derived from r2SCAN and from the RPA on the volume (on PBEsol's orbitals) gives CsRbAt2 in P4/mmm a RPA contraction of 4.8 %.
derived from r2SCAN and from the RPA on the volume (on PBEsol's orbitals) predicts that Cl2 I1 Rb1 in No. 166 has a RPA contraction of 3.6 %.